RhPo2 (space group Pa-3)
functional: r²SCAN
formation energy: -0.2 eV per atom

MoNbLiO6 (space group Pc)
functional: r²SCAN
formation energy: -2.5 eV per atom